When SiSbSe₃ in R3̄ is calculated with optPBE-vdW, the E_f is -0.34 eV per atom.